Simulation summary

At the r2SCAN+SOC level, a S substitutional on Te (site 1 of 2) in monoclinic BiSc5Te4 (No. 12) (1 of 12 replaced) (remark: doubtful: it includes the strain energy of another functional's geometry) shows a ΔE_sub of -1.97 eV. At the r2SCAN level, orthorhombic Co4Nb3Ge4 (No. 71) shows a mass per unit volume of 8.837 g/cm3, a mean nearest-neighbour distance of 2.421 Å, an a of 3.762 Å, a length of lattice vector b of 6.469 Å, a c lattice constant of 12.43 Å and an average nearest-neighbor distance around Nb (CN = 6) of 2.730 Å.